Calculated properties

## the aqueous cleavage of the Si-N bond of Si(NHSiH3)2(OH)-NHSiH3 (a cluster model of silicon nitride) by HF, 3 further explicit waters, etchant at 1 mol/L, associative path
DLPNO-CCSD(T)/CBS//B3LYP-D4 plus ωB97M-V/SMD solvation results
remark: this method missed its lab check
G(reactant complex) − G(separated reactants) at 25 °C: 37.2 kJ mol⁻¹
ΔG of TS1 for Si-F bond formation at 25 °C with respect to the separate reactants: 52.6 kJ mol⁻¹
ΔG for forming the first intermediate, an adduct, from the separate reactants at 25 °C: -6.6 kJ mol⁻¹
G(INT2, adduct) − G(separated reactants) at 25 °C: -4.2 kJ mol⁻¹
Gibbs free energy of TS2 (Si–N bond cleavage) relative to the separated reactants at 25 °C: 4.7 kJ mol⁻¹
ΔG of the product complex vs. separated reactants (25 °C): -24.8 kJ mol⁻¹

## an O vacancy near the interface of amorphous Al2O3 on amorphous SiO2, 0.1 Å into the amorphous SiO2 from interface 2, at a site bonded to 1 Al + 1 Si
r2SCAN results
remark: one site in one model; a nearby site is lower; a lower state of another sort isn't counted; includes a wider rearrangement of the stack; not converged with the cell's size; the same calculation in HSE06 missed its lab check
effective correlation energy U (negative for negative-U behavior), charge state +1: -0.46 eV

## R3m InGaZnO4 with Hf substituted for 6.25% of the In atoms (7.7×10²⁰ cm⁻³), crystal with Ga and Zn in separate layers, periodic array of neutral dopants, at the undoped r2SCAN lattice, site symmetry 3m, no spin-orbit coupling
LAK on r2SCAN geometries results
remark: the same calculation in HSE06 missed its lab check; another form is close in energy, and other methods may prefer it
theoretical change in the gap between the host-like VBM and CBM on doping: 0.024 eV

## AlN, substitutional palladium on the aluminum site, in its lowest form at each charge
HSE06 results
remark: not checked against measurements
V_rel (q = -1, E_F = VBM): 8.4 Å3
trace of the relaxation volume tensor for q = -1, E_F at the CBM: 1.4 Å3
strain derivative of the defect formation energy, dE_f/dε, for biaxial tension in the (001) plane, q = -1, E_F at the VBM: -289 meV/%
strain sensitivity of the defect formation energy under [100] uniaxial tensile stress, signed minimum over orientations (q = -1, Fermi level at VBM): -135 meV/%
upper limit over orientations of the formation energy vs. tensile strain slope, uniaxial stress along [100], charge -1, Fermi energy at the valence band edge: -86 meV/%

## shorted metal-ferroelectric-metal structure of Pca2_1 ZrO2(111) with N-terminated MoN(0001) as top and bottom electrodes, 6 cation planes thick, NiAs-type MoN strained to fit the film, abrupt single-domain model, polarization counted from cubic fluorite
PBEsol on r2SCAN+rVV10 geometries results
remark: the same calculation in r2SCAN+rVV10 missed its lab check; an electrode reconstructed; includes any change in the interface's bonding
n-type Schottky barrier for P away from the electrode relative to P toward it: 0.25 eV

## HexSH adsorbed on bare W(110), coverage 0.88 per nm², intact
r2SCAN+rVV10 results
remark: at best metastable, as a reacted form is lower in r2SCAN+rVV10
slab deformation energy: 0.10 eV
adsorbate strain energy (distortion/interaction analysis): 0.08 eV
interaction energy between the distorted adsorbate and distorted surface: -2.53 eV
ΔE_c,nl on adsorption (nonlocal dispersion term): -0.68 eV

## Pd2Si (P-62m), N trapped at a vacancy of Pd, the lowest of the inequivalent Pd sites, N next to 2 Si, including the vacancy's formation, N taken from N2 gas, removed Pd referred to the pure element
r2SCAN results
remark: not checked against measurements
heat of solution without zero-point correction: 2.92 eV
solution energy E_sol including zero-point energy: 2.92 eV

## amorphous InGaZnO4 of low density (4.75 g/cm³), O atom (bonded to 2 In, 1 Ga and 1 Zn at 1.87 to 2.39 Å), defect-free, quenched sample 7
r2SCAN with semicore states results
remark: such values missed their lab check; a learned potential made the glass
C_Q(¹⁷O): 4.32 MHz